Within r2SCAN+rVV10, wurtzite Al0.75Sc0.25N with Ga on 8.33% of the cation sites ((0001) film at +1% biaxial strain, one quasi-random Al32Sc12Ga4N48 cell) is found to have an average Born dynamical charge of N transverse to the c axis of -2.71 e and a mean c-axis Born effective charge of N of -2.89 e.

wurtzite AlN co-doped with Zn (4.17% of cation sites) and Sn (4.17% of cation sites) (zero stress, one Al44Zn2Sn2N48 special quasirandom structure (SQS)) was studied in r2SCAN+rVV10, where its average Born dynamical charge of N transverse to the c axis equals -2.54 e and its mean c-axis Born effective charge of N equals -2.69 e.

wurtzite Al0.75Sc0.25N with Mg on 4.17% of the cation sites and O on 4.17% of the anion sites (stress-free, one quasi-random Al34Sc12Mg2N46O2 cell) was studied in r2SCAN+rVV10, where its average Born dynamical charge of N transverse to the c axis equals -2.70 e, its mean c-axis Born effective charge of N equals -2.83 e, its average Born dynamical charge of O transverse to the c axis equals -2.27 e and its mean c-axis Born effective charge of O equals -2.56 e.

wurtzite AlN co-doped with Mg (12.5% of cation sites) and Ge (12.5% of cation sites) (zero stress, one Al36Mg6Ge6N48 special quasirandom structure (SQS)) was studied in r2SCAN+rVV10, where its average Born dynamical charge of N transverse to the c axis equals -2.52 e and its mean c-axis Born effective charge of N equals -2.66 e.

Within r2SCAN+rVV10, wurtzite AlN co-doped with Ca (8.33% of cation sites) and Hf (8.33% of cation sites) ((0001) film, +1% biaxial strain, one Al40Ca4Hf4N48 SQS) is found to have an average Born dynamical charge of N transverse to the c axis of -2.62 e and a mean c-axis Born effective charge of N of -2.81 e.

Within r2SCAN+rVV10, wurtzite AlN with Mg on 8.33% of the cation sites and Si on 8.33% of the cation sites ((0001) film at +2% biaxial strain, one quasi-random Al40Mg4Si4N48 cell) is found to have an average Born dynamical charge of N transverse to the c axis of -2.53 e and a mean c-axis Born effective charge of N of -2.70 e.

Within r2SCAN+rVV10, wurtzite GaN co-doped with Ca (8.33% of cation sites) and Hf (8.33% of cation sites) ((0001) film, -2% biaxial strain, one Ga40Ca4Hf4N48 SQS) is found to have an average Born dynamical charge of N transverse to the c axis of -2.68 e and a mean c-axis Born effective charge of N of -2.86 e.

Within r2SCAN+rVV10, wurtzite AlN co-doped with Be (4.17% of cation sites) and Ge (4.17% of cation sites) (zero stress, one Al44Be2Ge2N48 special quasirandom structure (SQS)) is found to have an average Born dynamical charge of N transverse to the c axis of -2.52 e and a mean c-axis Born effective charge of N of -2.68 e.

Within r2SCAN+rVV10, wurtzite AlN co-doped with Mg (16.7% of cation sites) and Si (16.7% of cation sites) ((0001) film, 0% biaxial strain, one Al32Mg8Si8N48 SQS) is found to have an average Born dynamical charge of N transverse to the c axis of -2.52 e and a mean c-axis Born effective charge of N of -2.66 e.

wurtzite AlN with Li on 12.5% of the cation sites and P on 12.5% of the cation sites (stress-free, one quasi-random Al36Li6P6N48 cell) was studied in r2SCAN+rVV10, where its average Born dynamical charge of N transverse to the c axis equals -2.51 e and its mean c-axis Born effective charge of N equals -2.61 e.

Within r2SCAN+rVV10, In-doped wurtzite Al0.67Sc0.33N with In on 8.33% of cation sites (zero stress, one Al28Sc16In4N48 special quasirandom structure (SQS)) is found to have an average Born dynamical charge of N transverse to the c axis of -2.77 e and a mean c-axis Born effective charge of N of -2.94 e.

Within r2SCAN+rVV10, Y-doped wurtzite Ga0.75Sc0.25N with Y on 16.7% of cation sites (zero stress, one Ga28Sc12Y8N48 special quasirandom structure (SQS)) is found to have an average Born dynamical charge of N transverse to the c axis of -2.89 e and a mean c-axis Born effective charge of N of -3.05 e.

wurtzite AlN with Zn on 16.7% of the cation sites and Ti on 16.7% of the cation sites (stress-free, one quasi-random Al32Zn8Ti8N48 cell) was studied in r2SCAN+rVV10, where its average Born dynamical charge of N transverse to the c axis equals -2.67 e and its mean c-axis Born effective charge of N equals -2.85 e.

wurtzite AlN co-doped with Ca (16.7% of cation sites) and Ta (8.33% of cation sites) (zero stress, one Al36Ca8Ta4N48 special quasirandom structure (SQS)) was studied in r2SCAN+rVV10, where its average Born dynamical charge of N transverse to the c axis equals -2.64 e and its mean c-axis Born effective charge of N equals -2.76 e.

wurtzite Al0.67Sc0.33N in which Be replaces 12.5% of the cations and 4.17% of the N sites are left vacant for charge compensation (zero stress, one Al26Sc16Be6N46 special quasirandom structure (SQS)) was studied in r2SCAN+rVV10, where its average Born dynamical charge of N transverse to the c axis equals -2.74 e and its mean c-axis Born effective charge of N equals -2.94 e.

La-doped wurtzite Al0.67Sc0.33N with La on 8.33% of cation sites ((0001) film, -3% biaxial strain, one Al28Sc16La4N48 SQS) was studied in r2SCAN+rVV10, where its average Born dynamical charge of N transverse to the c axis equals -2.91 e and its mean c-axis Born effective charge of N equals -3.01 e.